Relaxed structures from a DFT study of B on Ga's site at the Ga core of the 90° Shockley partial in GaAs (F-43m)

They can include metastable forms and reference structures, such as a clean host or a free molecule. Learned potentials proposed many of the starting structures, and made any amorphous part.

The defect in the dipole's cell (As288BGa287), relaxed in r2SCAN:
576
Lattice="19.6274 -19.6999 0.0151 21.968 19.6999 -0.0305 0 0 16.0337" pbc="T T T"
As 20.44 -16.824 0.012
Ga 22.735 -15.997 0.013
As 15.681 -13.527 0.011
As 22.628 -13.539 0.008
Ga 18.004 -12.705 0.011
As 10.982 -10.247 0.022
As 17.97 -10.244 0.007
Ga 20.291 -9.431 0.005
As 20.325 -6.972 0.005
As 27.202 -6.995 -0.001
Ga 22.643 -6.152 0.001
Ga 29.509 -6.216 0.019
Ga 8.599 -6.105 0.018
As 29.563 -3.755 0.012
As 22.765 -3.692 -0.001
As 8.508 -3.647 0.019
Ga 3.807 -2.865 0.016
Ga 18.193 -2.862 -0.001
As 18.535 -0.42 -0.002
Ga 1.104 0.415 0.024
As 35.447 2.827 0.004
As 7.698 2.884 0.017
As 21.135 2.871 -0.005
Ga 23.467 3.708 -0.009
Ga 37.76 3.714 -0.012
Ga 16.572 3.761 0.047
As 30.602 6.107 0.031
As 16.713 6.187 0.006
As 23.582 6.163 -0.003
Ga 12.162 6.901 0.01
Ga 19.004 6.991 -0.001
Ga 25.912 6.977 0.001
Ga 32.94 6.963 0
As 12.149 9.348 0.011
As 19.02 9.435 0.003
As 25.948 9.439 -0.001
Ga 14.427 10.186 0.03
Ga 21.317 10.264 -0.005
Ga 28.274 10.266 0.011
As 21.277 12.718 -0.009
As 28.249 12.731 -0.005
Ga 16.684 13.453 -0.008
Ga 23.58 13.543 -0.011
As 23.47 15.998 -0.021
Ga 18.845 16.795 -0.019
As 3.445 -0.415 0.081
Ga 7.914 0.402 0.07
Ga 30.585 3.621 0.085
As 14.402 12.627 0.07
Ga 31.871 -3.023 0.216
As 14.244 3.099 0.218
Ga 13.896 0.657 0.293
As 32.428 -0.632 0.724
Ga 11.666 0.658 1.312
As 34.721 -0.62 1.742
Ga 12.179 -6.041 1.944
As 12.243 -3.558 1.854
As 28.791 -0.481 1.948
Ga 24.327 0.426 1.932
As 11.26 3.063 1.892
Ga 8.708 7.005 1.945
As 16.986 -16.814 2.012
Ga 19.293 -15.983 2.017
As 19.172 -13.53 2.013
As 26.05 -13.509 1.988
Ga 14.474 -12.738 2.017
Ga 21.48 -12.714 2.01
As 14.467 -10.255 2.01
As 21.44 -10.258 2.007
As 28.308 -10.264 1.988
Ga 30.622 -9.53 2.001
Ga 9.818 -9.383 2.03
Ga 16.802 -9.425 2.014
Ga 23.743 -9.434 2.007
As 30.609 -7.1 2.008
As 16.84 -6.955 2.018
As 23.77 -6.982 2.005
As 9.829 -6.89 2.017
Ga 26.075 -6.178 2
Ga 19.179 -6.148 2.011
As 5.021 -3.669 2.028
As 19.307 -3.688 2.015
As 26.167 -3.72 1.997
Ga 35.103 -3.04 2.008
Ga 21.645 -2.857 2
Ga 28.472 -2.94 2.012
Ga 14.685 -2.798 1.981
As 21.973 -0.409 1.983
Ga 17.506 0.415 2.031
Ga 39.269 0.431 1.972
As 4.253 2.871 2.001
As 17.719 2.871 2.003
As 24.632 2.873 1.986
Ga 34.156 3.577 2.009
Ga 20.019 3.7 2.003
Ga 27.006 3.67 1.997
Ga 6.51 3.751 1.964
B 13.231 3.825 1.958
As 13.27 5.948 1.995
As 27.088 6.139 2
As 34.102 6.078 1.995
As 20.13 6.154 2.002
Ga 15.528 6.908 2.007
Ga 29.436 6.947 2.041
Ga 22.436 6.987 2.002
As 15.553 9.36 2.024
As 22.471 9.445 2.001
As 29.463 9.435 2.015
Ga 17.846 10.205 2.007
Ga 24.786 10.272 2.001
As 17.819 12.661 2.007
As 24.759 12.732 1.996
Ga 20.104 13.51 1.996
Ga 27.078 13.571 2.002
As 19.997 15.967 1.984
Ga 22.277 16.811 1.982
As 21.953 19.27 1.987
Ga 32.89 -6.313 2.114
Ga 7.342 -2.791 2.064
As 15.217 -0.39 2.057
Ga 4.647 0.421 2.069
As 31.708 2.771 2.138
As 32.853 -3.88 2.239
As 7.028 -0.341 2.209
Ga 31.033 0.394 2.454
As 11.735 -0.341 3.62
As 14.167 2.99 3.73
Ga 11.186 -2.736 3.908
As 38.073 -0.431 3.915
Ga 27.646 0.402 3.903
Ga 35.691 0.415 3.88
Ga 9.945 3.804 3.883
As 9.848 6.23 3.942
As 20.447 -16.823 4.019
Ga 22.743 -15.996 4.021
As 15.678 -13.539 4.016
As 22.623 -13.545 4.014
Ga 18.002 -12.713 4.015
Ga 24.915 -12.724 4.007
As 10.982 -10.256 4.027
As 17.971 -10.253 4.014
As 24.867 -10.278 4.008
Ga 27.162 -9.483 3.996
Ga 13.305 -9.38 4.006
Ga 20.292 -9.438 4.012
As 20.328 -6.98 4.01
As 27.159 -7.049 4.004
As 13.324 -6.89 3.983
Ga 29.471 -6.348 4.01
Ga 22.642 -6.154 4.007
Ga 15.681 -6.099 4.021
Ga 8.672 -5.997 4.028
As 29.462 -3.93 4.001
As 36.233 -3.776 4.031
As 22.761 -3.698 4.003
As 15.779 -3.631 4.029
As 8.697 -3.49 4.031
Ga 3.781 -2.878 4.02
Ga 25.075 -2.877 3.998
Ga 18.163 -2.843 4.016
As 3.44 -0.423 4.02
As 25.346 -0.423 3.973
Ga 1.124 0.42 3.996
Ga 20.873 0.421 4.022
Ga 14.019 0.481 3.984
As 28.146 2.827 4.025
As 21.149 2.872 4.003
As 35.417 2.859 3.997
As 7.644 2.998 3.961
Ga 16.515 3.697 3.951
Ga 23.481 3.703 3.997
Ga 37.757 3.703 3.979
As 16.682 6.141 4.008
As 23.595 6.164 4.001
Ga 12.161 6.933 3.959
Ga 32.941 6.949 4.009
Ga 18.98 6.961 4.003
Ga 25.925 6.988 4.002
As 12.146 9.378 3.983
As 19.007 9.411 4.006
As 25.969 9.458 4.001
Ga 14.436 10.176 4.032
Ga 21.304 10.249 4.003
Ga 28.3 10.303 4.011
As 21.268 12.704 4
As 28.306 12.788 4
Ga 16.684 13.471 4.017
Ga 23.569 13.531 3.997
As 23.452 15.985 3.988
Ga 18.847 16.814 3.981
As 18.525 -0.402 4.075
Ga 30.568 3.612 4.133
As 30.597 6.1 4.073
As 14.42 12.607 4.075
Ga 31.669 -3.051 4.243
Ga 8.07 0.6 4.294
As 31.154 -0.644 4.771
Ga 10.303 0.598 5.335
As 28.851 -0.629 5.762
As 34.776 -0.483 5.928
Ga 39.249 0.421 5.929
As 10.945 2.919 5.904
Ga 13.227 3.721 5.891
As 16.964 -16.822 6.017
Ga 19.279 -15.994 6.021
As 19.163 -13.537 6.023
As 26.052 -13.512 6.02
Ga 14.51 -12.696 6.02
Ga 21.473 -12.722 6.02
As 21.433 -10.266 6.019
As 28.313 -10.267 5.998
As 14.486 -10.227 6.007
Ga 30.625 -9.525 6.008
Ga 9.818 -9.387 6.031
Ga 16.817 -9.414 6.017
Ga 23.735 -9.445 6.01
As 30.611 -7.086 6.028
As 16.854 -6.954 6.011
As 23.756 -6.995 6.013
As 9.828 -6.895 6.029
Ga 26.061 -6.207 6.01
Ga 19.189 -6.147 6.013
Ga 12.174 -6.039 6.005
As 26.127 -3.76 6.011
As 4.997 -3.699 6.016
As 19.316 -3.692 6.009
As 12.225 -3.548 6
Ga 28.427 -3.035 5.985
Ga 21.653 -2.863 6.009
Ga 35.077 -2.949 6.017
Ga 7.304 -2.809 6.014
Ga 14.628 -2.736 6.034
As 21.987 -0.416 6.018
Ga 24.304 0.437 5.998
As 4.265 2.879 6.004
As 17.64 2.876 5.975
As 24.615 2.882 6.01
Ga 6.543 3.747 5.996
Ga 19.974 3.687 5.986
Ga 26.972 3.697 6.003
Ga 34.235 3.693 6.039
As 20.117 6.145 6.006
As 13.258 6.162 5.989
As 27.077 6.159 6.014
As 34.156 6.157 6.012
Ga 8.713 6.997 5.962
Ga 15.555 6.955 6.014
Ga 22.429 6.974 6.003
Ga 29.42 6.975 6.05
As 15.574 9.396 6.037
As 22.465 9.432 6.005
As 29.457 9.452 6.023
Ga 17.867 10.218 6.012
Ga 24.781 10.256 6.005
As 17.838 12.664 6.01
As 24.749 12.716 5.999
Ga 20.114 13.528 6.002
Ga 27.064 13.548 5.998
As 20.003 15.987 5.99
Ga 22.285 16.826 5.991
As 21.974 19.286 5.967
Ga 32.899 -6.303 6.089
As 6.747 -0.4 6.1
As 14.902 -0.271 6.149
Ga 4.469 0.415 6.056
Ga 17.307 0.433 6.057
As 32.867 -3.867 6.171
As 31.908 2.824 6.153
Ga 32.549 0.441 6.46
As 10.197 -0.386 7.643
Ga 10.812 -2.771 7.913
As 25.504 -0.422 7.94
Ga 27.898 0.412 7.9
Ga 35.929 0.391 7.883
Ga 9.883 3.77 7.925
As 20.447 -16.822 8.024
Ga 22.744 -15.997 8.02
As 15.683 -13.526 8.028
As 22.63 -13.54 8.023
Ga 18.005 -12.703 8.03
Ga 24.913 -12.686 8.013
As 10.981 -10.246 8.039
As 17.97 -10.241 8.027
As 24.884 -10.241 8.014
Ga 13.315 -9.404 8.014
Ga 20.292 -9.43 8.024
Ga 27.188 -9.443 8.003
As 20.325 -6.971 8.024
As 27.204 -6.996 8.014
As 13.353 -6.93 7.989
Ga 22.643 -6.152 8.02
Ga 29.512 -6.222 8.027
Ga 8.594 -6.112 8.034
Ga 15.698 -6.112 8.01
As 29.566 -3.76 8.025
As 36.227 -3.796 8.005
As 8.501 -3.656 8.035
As 22.764 -3.691 8.019
As 15.818 -3.65 7.997
Ga 3.809 -2.863 8.032
Ga 18.184 -2.855 8.012
Ga 25.084 -2.865 8.011
As 18.52 -0.411 8.006
As 38.225 -0.435 7.968
Ga 1.107 0.418 8.04
Ga 20.843 0.426 7.995
As 35.449 2.829 8.021
As 7.641 2.877 7.999
As 21.113 2.875 8
As 28.18 2.854 7.986
As 14.345 3.012 7.966
Ga 16.627 3.749 8.008
Ga 23.451 3.707 8.005
Ga 37.762 3.715 8.007
As 30.601 6.107 8.048
As 9.844 6.202 7.961
As 16.71 6.184 8.02
As 23.577 6.162 8.013
Ga 12.141 6.973 7.992
Ga 19.001 6.991 8.013
Ga 25.908 6.975 8.018
Ga 32.939 6.964 8.017
As 12.137 9.402 8.002
As 19.023 9.437 8.019
As 25.945 9.436 8.015
Ga 14.432 10.2 8.041
Ga 21.319 10.265 8.01
Ga 28.271 10.263 8.028
As 21.28 12.72 8.007
As 28.245 12.727 8.012
Ga 16.687 13.462 8.007
Ga 23.582 13.545 8.005
As 23.472 16 7.996
Ga 18.847 16.8 7.997
As 3.447 -0.413 8.097
Ga 7.909 0.397 8.079
Ga 30.583 3.62 8.104
As 14.405 12.639 8.084
Ga 31.872 -3.024 8.231
Ga 13.884 0.633 8.27
As 32.428 -0.631 8.74
Ga 11.646 0.61 9.32
As 34.721 -0.617 9.759
As 12.238 -3.559 9.87
Ga 24.319 0.427 9.948
As 10.975 2.93 9.913
As 16.993 -16.811 10.029
Ga 19.303 -15.982 10.034
As 19.176 -13.529 10.03
As 26.05 -13.509 10.005
Ga 14.474 -12.735 10.034
Ga 21.484 -12.715 10.027
As 14.467 -10.251 10.027
As 21.444 -10.259 10.024
As 28.309 -10.262 10.005
Ga 30.619 -9.517 10.018
Ga 9.816 -9.383 10.047
Ga 16.8 -9.415 10.03
Ga 23.748 -9.438 10.023
As 30.609 -7.09 10.025
As 23.773 -6.984 10.021
As 9.828 -6.891 10.034
As 16.834 -6.942 10.033
Ga 26.078 -6.179 10.017
Ga 19.175 -6.141 10.027
Ga 12.177 -6.04 9.961
As 5.024 -3.667 10.045
As 19.299 -3.68 10.031
As 26.169 -3.722 10.014
Ga 35.105 -3.037 10.025
Ga 21.638 -2.853 10.017
Ga 28.475 -2.948 10.029
Ga 14.68 -2.79 9.994
As 28.792 -0.486 9.965
As 21.963 -0.404 9.998
Ga 17.495 0.417 10.044
Ga 39.273 0.434 9.99
As 4.247 2.872 10.018
As 17.701 2.873 10.018
As 24.615 2.875 10.004
Ga 34.157 3.578 10.026
Ga 20.004 3.699 10.019
Ga 26.995 3.669 10.015
Ga 6.501 3.751 9.979
Ga 13.214 3.819 9.984
As 27.085 6.138 10.017
As 34.103 6.079 10.013
As 13.275 6.235 10.016
As 20.125 6.154 10.019
Ga 8.707 7.007 9.961
Ga 15.577 6.983 10.025
Ga 22.431 6.987 10.019
As 15.583 9.418 10.041
As 22.471 9.445 10.018
As 29.462 9.433 10.032
Ga 17.871 10.24 10.024
Ga 24.785 10.272 10.018
As 17.832 12.688 10.024
As 24.76 12.733 10.013
Ga 20.116 13.524 10.013
Ga 27.078 13.572 10.019
As 20.004 15.978 10.001
Ga 22.284 16.819 9.999
As 21.959 19.276 10.005
Ga 32.892 -6.309 10.131
Ga 7.345 -2.789 10.083
As 15.203 -0.38 10.069
Ga 4.651 0.423 10.085
Ga 29.434 6.945 10.058
As 7.033 -0.337 10.226
As 31.708 2.77 10.155
As 32.854 -3.877 10.256
Ga 31.034 0.393 10.47
As 11.757 -0.354 11.654
Ga 11.191 -2.741 11.932
As 38.074 -0.428 11.931
Ga 27.645 0.399 11.917
Ga 35.691 0.416 11.897
Ga 9.868 3.802 11.941
As 20.456 -16.82 12.041
Ga 22.754 -15.995 12.048
As 15.679 -13.537 12.032
As 22.625 -13.545 12.034
Ga 18.003 -12.711 12.03
Ga 24.917 -12.727 12.027
As 10.982 -10.255 12.044
As 17.972 -10.25 12.027
As 24.871 -10.28 12.026
Ga 27.166 -9.483 12.016
Ga 13.305 -9.376 12.024
Ga 20.293 -9.437 12.026
As 20.327 -6.978 12.024
As 27.161 -7.05 12.023
As 13.322 -6.885 12.002
Ga 29.475 -6.354 12.036
Ga 22.642 -6.153 12.021
Ga 15.677 -6.087 12.041
Ga 8.673 -5.996 12.046
As 29.464 -3.935 12.022
As 36.235 -3.769 12.049
As 22.759 -3.697 12.016
Ga 3.785 -2.874 12.038
Ga 25.075 -2.878 12.013
Ga 18.156 -2.837 12.035
As 3.446 -0.419 12.04
As 25.344 -0.423 11.987
Ga 1.13 0.423 12.015
Ga 20.865 0.425 12.039
As 28.144 2.825 12.039
As 14.273 2.884 12.012
As 21.124 2.877 12.031
As 35.42 2.86 12.013
As 7.586 2.998 12.01
Ga 16.569 3.684 12.021
Ga 23.464 3.703 12.018
Ga 37.76 3.704 11.995
As 16.681 6.138 12.028
As 9.85 6.232 11.957
As 23.591 6.164 12.017
Ga 12.141 7.009 12.018
Ga 18.978 6.961 12.022
Ga 25.922 6.987 12.019
Ga 32.941 6.95 12.026
As 12.134 9.434 12.027
As 19.011 9.413 12.023
As 25.968 9.458 12.018
Ga 21.308 10.251 12.022
Ga 28.299 10.304 12.028
As 21.271 12.707 12.017
As 28.306 12.788 12.017
Ga 16.688 13.479 12.036
Ga 23.572 13.534 12.014
As 23.455 15.988 12.005
Ga 18.849 16.819 11.998
As 15.769 -3.615 12.054
As 8.699 -3.488 12.051
As 18.516 -0.394 12.093
Ga 14.053 0.414 12.063
Ga 30.567 3.612 12.148
As 30.596 6.099 12.09
Ga 14.441 10.189 12.055
As 14.423 12.618 12.095
Ga 31.669 -3.052 12.261
Ga 8.075 0.608 12.313
As 31.153 -0.645 12.788
Ga 10.313 0.603 13.355
As 28.85 -0.629 13.778
As 34.775 -0.483 13.945
Ga 39.249 0.421 13.947
As 10.949 2.926 13.924
As 16.964 -16.822 14.034
Ga 19.279 -15.994 14.039
As 19.163 -13.537 14.039
As 26.052 -13.509 14.046
Ga 14.51 -12.696 14.036
Ga 21.474 -12.722 14.038
As 21.433 -10.266 14.034
As 28.313 -10.265 14.021
As 14.486 -10.227 14.023
Ga 9.818 -9.386 14.048
Ga 16.817 -9.415 14.031
Ga 23.735 -9.445 14.026
As 16.853 -6.954 14.025
As 23.756 -6.995 14.028
As 9.829 -6.894 14.047
Ga 26.061 -6.207 14.027
Ga 19.189 -6.147 14.028
Ga 12.175 -6.037 14.028
As 26.127 -3.76 14.026
As 5 -3.696 14.034
As 19.316 -3.691 14.023
As 12.224 -3.547 14.03
Ga 28.427 -3.035 14.003
Ga 21.653 -2.862 14.024
Ga 35.076 -2.949 14.036
Ga 7.306 -2.806 14.035
As 21.986 -0.416 14.031
Ga 24.304 0.437 14.013
As 4.268 2.88 14.044
As 24.614 2.883 14.023
Ga 19.972 3.688 14.039
Ga 26.972 3.697 14.017
As 20.117 6.146 14.027
As 13.261 6.159 14.007
As 27.077 6.159 14.03
As 34.156 6.156 14.028
Ga 8.713 6.999 13.978
Ga 15.556 6.955 14.035
Ga 22.43 6.974 14.022
As 22.466 9.433 14.025
As 29.457 9.453 14.04
Ga 17.867 10.218 14.028
Ga 24.781 10.257 14.023
As 17.838 12.664 14.027
As 24.75 12.717 14.017
Ga 20.115 13.528 14.019
Ga 27.066 13.549 14.015
As 20.003 15.987 14.007
Ga 22.286 16.827 14.008
As 21.974 19.287 13.983
Ga 30.625 -9.524 14.066
As 30.611 -7.086 14.065
Ga 32.899 -6.303 14.112
Ga 14.631 -2.748 14.088
As 6.755 -0.396 14.122
Ga 4.475 0.415 14.079
Ga 17.32 0.431 14.092
As 17.637 2.877 14.061
Ga 13.234 3.715 14.068
Ga 34.236 3.693 14.055
Ga 6.545 3.751 14.061
Ga 29.42 6.975 14.066
As 15.575 9.397 14.055
As 32.866 -3.867 14.191
As 14.925 -0.287 14.227
As 31.908 2.823 14.168
Ga 32.549 0.44 14.477
As 10.211 -0.353 15.679
Ga 10.818 -2.748 15.942
Ga 27.899 0.415 15.914
Ga 35.928 0.39 15.9
Ga 24.911 -12.681 16.035
As 24.88 -10.238 16.033
Ga 13.315 -9.408 16.032
Ga 27.184 -9.443 16.023
As 13.355 -6.934 16.008
Ga 15.703 -6.128 16.032
As 36.225 -3.803 16.023
As 15.831 -3.67 16.029
Ga 25.084 -2.865 16.026
As 25.506 -0.422 15.954
As 38.223 -0.438 15.983
Ga 20.854 0.422 16.016
As 28.183 2.855 15.999
Ga 9.955 3.778 15.978
As 9.843 6.205 15.977
